Computed values

non-crystalline InGaZnO$_{4}$, O atom (of a hydroxyl; neighbours Ga at 1.86 Å (which has 4 O), Zn at 2.04 Å (4 O), Zn at 2.48 Å (5 O); H at 0.985 Å; 0.99 Å from the defect) at interstitial H (charge +1; as a hydroxyl; nearest metals Zn at 2.3 Å, Ga at 2.5 Å, Zn at 2.6 Å, Ga at 2.7 Å and Zn at 3.4 Å) / LAK ΔSCF on r2SCAN geometries (remark: a learned potential made the glass; without the cell's charged background, about 0.2 eV higher per unit of positive charge) / O 1s chemical shift in binding energy, referenced to the average of all O sites in the defect-free film: 1.64 eV